DFT results

Compound	Symmetry	System	Theory	Remark	Result
Ti6PtGe2 (titanium platinum germanide)	#189	(10-10) facet, 6.2 Å thin film	PET-OMat-S (machine-learned potential)	-	surface energy σ 1.95 J m⁻²
Sr2GdO4 (strontium gadolinium oxide)	#55	(010) facet, 5.0 Å thin film	PBEsol+SOC	-	net magnetization 0.85 μ_B/atom
ScGa4Al3N8 (scandium gallium aluminum nitride)	#8	V_Ga^{×} (site 4 of 4), 32 atoms/cell	HSE06 hybrid DFT	-	calculated largest Eg near the Fermi energy 1.085 eV; net μ_spin per cell 3 μ_B; largest atomic spin magnetic moment 0.597 μ_B
Cs3CdBr5 (cesium cadmium bromide)	#140	V_Cs^{×} (10-fold site), 36-atom host supercell, chemical potentials taken from the elemental phases	r2SCAN meta-GGA	-	E_form 5.29 eV
TaMoSi (tantalum molybdenum silicide)	#189	(10-10) facet, 11.9 Å thin film	r²SCAN+SOC	doubtful: it includes the strain energy of another functional's geometry	surface energy σ 2.90 J m⁻²
intermetallic DyNi4Cd	#216	In_Cd, 1-in-4 replacement	HSE06 hybrid DFT	not the ground state; doubtful: it includes the strain energy of another functional's geometry	substitutional energy -1.40 eV
Be2Cd2Sn3PbAs8	C2	-	r2SCAN meta-GGA	-	ρ 5.723 g/cc; mean distance to the closest neighbouring atom 2.421 Å; unit-cell edge length a 8.304 Å; unit-cell edge length b 11.82 Å; c-axis lattice parameter 8.307 Å; cell angle beta (conventional cell) 90.02 deg
intermetallic NiCuAl2	#160	(11-20) facet, 8.2 Å thin film	DFT-LDA	-	density of states within about 0.2 eV of the Fermi energy 0.575 states/eV per atom
La2O3-type uranium sesquinitride	-	(0001) facet, 11.3 Å thin film	MS1	-	density of states within about 0.2 eV of the Fermi energy 0.822 states/eV per atom; spin polarisation in the vicinity of the Fermi level 99.48 %; largest atomic spin magnetic moment 1.586 μ_B
rubidium nickel tribromide (RbNiBr3)	#194	(10-10) facet, 6.3 Å thin film	r2SCAN meta-GGA	not the ground state	ionization potential (IP) 5.47 eV
BaSn2Te3 (barium tin telluride)	#2	(010) facet, 7.0 Å thin film	SG4	doubtful: it includes the strain energy of another functional's geometry	surface energy σ 0.46 J m⁻²
W2MoCrN4 (tungsten molybdenum chromium nitride)	#187	-	HSEsol	-	calculated band-gap energy 0.00 eV